- HfSiO4 (I41/amd), B on Si's site next to P on Si's site, charge -1, spin 1/2, about C1 symmetry, nucleus: P with 4 O at 1.60 to 1.68 Å, part of the defect and with the most spin: HSE06 hybrid DFT (remark: this charge is never the stable one; the isotropic part lacks core polarization) ³¹P A-tensor principal component of least magnitude 2792 MHz, intermediate-magnitude principal value of the ³¹P hyperfine tensor 2833 MHz, largest-magnitude principal value of the ³¹P hyperfine tensor 3205 MHz
- zincblende indium phosphide, H_i-N_P pair, charge 0, spin 1/2, about C3v symmetry, nucleus: P with 4 In at 2.55 Å, 2.55 Å from the atom with the most spin, mean of 3 alike: HSE06 hybrid DFT (remark: the isotropic part lacks core polarization) ³¹P A-tensor principal component of least magnitude 94.7 MHz, intermediate-magnitude principal value of the ³¹P hyperfine tensor 97.4 MHz, largest-magnitude principal value of the ³¹P hyperfine tensor 149 MHz
- zincblende gallium phosphide, V_Ga-S_P pair, charge -1, spin 1/2, about Cs symmetry, nucleus: P with 4 Ga at 2.36 to 2.38 Å, 3.97 Å from the atom with the most spin, mean of 2 alike: HSE06 hybrid DFT (remark: the isotropic part lacks core polarization) ³¹P A-tensor principal component of least magnitude 5.19 MHz, intermediate-magnitude principal value of the ³¹P hyperfine tensor 5.42 MHz, largest-magnitude principal value of the ³¹P hyperfine tensor 30.5 MHz
- alpha-gallium nitride, P_N-Fe_Ga pair, charge -1, spin 2, about Cs symmetry, nucleus: P with 3 Ga at 2.20 Å and 1 Fe at 2.25 Å, part of the defect, 2.25 Å from the atom with the most spin: HSE06 hybrid DFT (remark: the isotropic part lacks core polarization) ³¹P A-tensor principal component of least magnitude 52.5 MHz, intermediate-magnitude principal value of the ³¹P hyperfine tensor 52.7 MHz, largest-magnitude principal value of the ³¹P hyperfine tensor 64.6 MHz